When a 2D sheet of ordered Mg0.75Cd0.25I2 is calculated with PBE+D4 (remark: doubtful: it includes the strain energy of another functional's geometry), the mixing energy relative to isostructural CdI2 and MgI2 sheets is 3.347 meV/atom.